1. Na3SbSeS3 (space group R3m): mBJ CBM effective mass 1.13 mₑ
2. Ba2SrTi3O9 (space group P-3m1), -1% uniaxial strain along [11-20]: PBE CBM effective mass 0.59 mₑ
3. SrAl2SnO6 (space group Imm2): PBE CBM effective mass 0.29 mₑ
4. monoclinic HfO2, -3% biaxial strain in the (001) plane: PBEsol CBM effective mass 1.42 mₑ